Calculated properties

Cs3La3Te2S4 in P1, triclinic
functional: vdW-DF
remark: doubtful
directionally averaged hole effective mass (harmonic mean): 1.497 m0

RuGa2 in Fddd, -2% biaxial strain in the (100) plane
functional: HSE06
cell volume per atom: 13.6 Å³ per atom

SrLaAg2Pb2 in P-3m1, trigonal
functional: r2SCAN+SOC
electronic density of states near the Fermi level (within about 0.2 eV): 0.489 states/eV per atom

RbAlSi in P-6m2, hexagonal
functional: rSCAN
me*: 0.29 m0

Mg4ScAg3 in Im-3m, cubic
functional: PBEsol
heat of formation: -0.08 eV/atom

Rb2HOBr in P21/m, monoclinic
functional: LDA
heat of formation: -1.73 eV/atom

TaMoSSe3 in P3m1, trigonal
functional: r2SCAN+D3(BJ)
cell volume per atom: 20.6 Å³ per atom

InGa4AlSb6 in P3m1
functional: LDA
cell volume per atom: 28.9 Å³ per atom